We ran r2SCAN on Rh4Ga3Si in I4/mmm and found that its average Bader charge of Rh is -0.68 e, its average Bader charge of Ga is 0.65 e and its average Bader charge of Si is 0.75 e.

We ran r2SCAN on SrGa2Sn in Pnma and found that its average Bader charge of Sr is 1.38 e, its average Bader charge of Ga is -0.50 e and its average Bader charge of Sn is -0.38 e.

We ran r²SCAN+U on CuMo3O10·H2O in Pnma and found that its average Bader charge of Cu is 1.38 e, its average Bader charge of Mo is 2.85 e, its average Bader charge of O is -1.02 e and its average Bader charge of H is 0.64 e.

We ran r2SCAN on Fe5Ni4 in I4/mmm and found that its average Bader charge of Fe is 0.23 e and its average Bader charge of Ni is -0.28 e.

We ran r2SCAN on O6Ra2ReSr in R-3 and found that its average Bader charge of Ra is 1.63 e, its average Bader charge of Sr is 1.57 e, its average Bader charge of Re is 2.85 e and its average Bader charge of O is -1.28 e.

When O12Pu2S3 in C2/c is calculated with r²SCAN+U, the average Bader charge of Pu is 2.35 e, the average Bader charge of S is 4.14 e and the average Bader charge of O is -1.43 e.

We ran r²SCAN+U+rVV10 on MgCo2Mn4O12 in C2 and found that its average Bader charge of Mg is 1.78 e, its average Bader charge of Co is 1.48 e, its average Bader charge of Mn is 1.98 e and its average Bader charge of O is -1.06 e.

We ran r²SCAN+rVV10 on BaCuHoTe3 in Cmcm and found that its average Bader charge of Ba is 1.41 e, its average Bader charge of Ho is 1.77 e, its average Bader charge of Cu is 0.16 e and its average Bader charge of Te is -1.11 e.

When Pd4GaSn2 in P1 is calculated with r2SCAN, the average Bader charge of Pd is -0.44 e, the average Bader charge of Ga is 0.55 e and the average Bader charge of Sn is 0.61 e.

We ran r2SCAN on Co8Fe2Rh in C2/m and found that its average Bader charge of Fe is 0.22 e, its average Bader charge of Co is 0.00 e and its average Bader charge of Rh is -0.46 e.

When RhSiV in Pnma is calculated with r2SCAN, the average Bader charge of V is 1.15 e, the average Bader charge of Rh is -1.32 e and the average Bader charge of Si is 0.17 e.

When B2O6Sr3 in R-3c is calculated with r2SCAN, the average Bader charge of Sr is 1.63 e, the average Bader charge of B is 2.39 e and the average Bader charge of O is -1.61 e.